* gas-phase dissociative electron attachment e⁻ + SeMeBr → SeBr + CH3⁻: PBE0-D3(BJ)//ωB97X-D3(BJ) (remark: not checked against measurements) thermochemical threshold at 0 K 2.60 eV